DFT results

| formula | symmetry | functional | result |
|---|---|---|---|
| cubic Li₂Pd₃B | P4₁32 | r2SCAN meta-GGA | calculated density 7.36 g/cm3; E_compound − E_competing phases -61 meV per atom; cohesive energy (E_coh) 4.06 eV per atom; DOS at the Fermi level 0.36 per eV per atom |
| hexagonal MgCo₂ | P6₃/mmc | r2SCAN meta-GGA | calculated density 5.98 g/cm3; cohesive energy (E_coh) 3.69 eV per atom; DOS at the Fermi level 0.61 per eV per atom |